Computed values

- BeCdZn2Se4 (Pmm2): DFT-r2SCAN lowest q = 0 optical phonon frequency ν_opt (minus sign if imaginary) 45.94 cm-1, lattice thermal conductivity (κ_xx + κ_yy + κ_zz)/3 at 300 K 7.865 W/m·K, average lattice thermal conductivity of the isotopically pure crystal at 300 K 8.152 W/m·K
- Sb2OSe2 (Cmc21): DFT-PBEsol ΔE_f -0.53 eV/atom
- ordered Sr0.8Ca0.2O (I4/m): r2SCAN+D3(BJ) volume 16.3 Å^3/atom
- Mg2TiO4 (C2/m), at the lattice parameters of Mg2HfO4: RS-DDH theoretical minimum direct band gap 4.828 eV
- PbHgS2 (P3m1), on the lattice of CdHgS2: DFT-r2SCAN theoretical band gap 0.22 eV
- SrYIr4 (F-43m): DFT-HSE06 electronic density of states near the Fermi level (within about 0.2 eV) 0.694 states/eV per atom
- ZrPd2Ga (P63/mmc): MACE-MPA-0 (machine-learned potential) lowest q = 0 optical phonon frequency ν_opt (minus sign if imaginary) 61.77 cm-1
- ordered Mg0.5Hg0.5O (Pmmn): DFT-r2SCAN volume 12.4 Å^3/atom
- Ga4NAs2Sb (I-42m): TASK hole effective mass m_h* harmonically averaged over directions 0.203 mₑ
- Ga3BN2As2 (Cm): DFT-PBEsol Debye temperature from elastic constants 465.0 K
- CuSnGe2O6 (R3): RPA@r2SCAN ΔE_f -1.43 eV/atom
- Mn3Fe5 (R32): DFT-r2SCAN electronic density of states near the Fermi level (within about 0.2 eV) 0.671 states/eV per atom, spin polarization near the Fermi level -55.32 %, largest local magnetic moment (spin contribution) 3.507 μ_B
- CsTiO6Cl (P312), biaxially strained by -1.2% in the (0001) plane: DFT-PBEsol volume 15.0 Å^3/atom
- NbAl2C2 (R-3m): r2SCAN+SOC ΔE_f -0.26 eV/atom
- V4AuC2S (P-6m2): DFT-r2SCAN ΔE_f -0.68 eV/atom
- ordered In0.4Al0.6N (R-3m): DFT-r2SCAN volume 10.0 Å^3/atom
- Zr3Hf2NbN6 (P3m1): DFT-PBEsol (remark: without LO-TO splitting) highest Γ-point phonon frequency 540 cm-1
- Al3PAsSb (C2221): DFT-PBEsol ΔE_f -0.35 eV/atom
- RbPtO6Cl (P312): DFT-r2SCAN (remark: doubtful) hole effective mass m_h* harmonically averaged over directions 6.591 mₑ
- TaNiSi (F-43m), at 15 GPa: DFT-HSE06 theoretical band gap 0.00 eV
- NaCd2GaSe4 (I-42m): rev-vdW-DF2 ΔE_f -0.69 eV/atom
- fcc Sn: LAK (remark: doubtful) electronic density of states near the Fermi level (within about 0.4 eV) 0.472 states/eV per atom
- AuAg2Zn (P4/mmm): DFT-PBEsol ΔE_f -0.10 eV/atom
- FeTaO4 (I-4m2), -3.6% biaxial strain in the (001) plane: MN15-L total magnetic moment per atom 0.00 μ_B/atom
- ordered Rb0.5K0.5PF4 (C2): DFT-PBEsol G_Hill 4.58 GPa, VRH-averaged elastic modulus E 12.41 GPa, VRH Poisson's ratio 0.356, longitudinal acoustic velocity (polycrystalline average) 2.775 km s⁻¹, transverse wave speed c_T in a polycrystalline solid 1.312 km s⁻¹
- Bi2Te3-type In2Te3, uniaxial ε_[11-20] = +4.5%, ε_⊥ = 0: r2SCAN+D3(BJ) electronic density of states near the Fermi level (within about 0.2 eV) 0.239 states/eV per atom, E_strained − E_unstrained 13.69 meV per atom, uniaxial stress (tension positive) 2.959 GPa
- ScFeIn (I4mm): PET-OMat-S (machine-learned potential) volume 17.6 Å^3/atom
- K2AuCuS2 (C2/m): TASK (remark: doubtful) hole effective mass m_h* harmonically averaged over directions 0.506 mₑ
- Mo3Ni (Pm-3n), at the lattice parameters of Ta3Ni: DFT-r2SCAN (remark: without LO-TO splitting) highest Γ-point phonon frequency 177 cm-1
- Lu3ScS4F4 (I4mm): MVS (remark: doubtful) hole effective mass m_h* harmonically averaged over directions 0.527 mₑ
- MgIn2Se2Te2 (C2): mBJ (remark: doubtful) hole effective mass m_h* harmonically averaged over directions 0.417 mₑ
- Ga3Al2Bi3Sb2 (C2), biaxially strained by +2.4% in the (001) plane: DFT-PBEsol lowest q = 0 optical phonon frequency ν_opt (minus sign if imaginary) 50.06 cm-1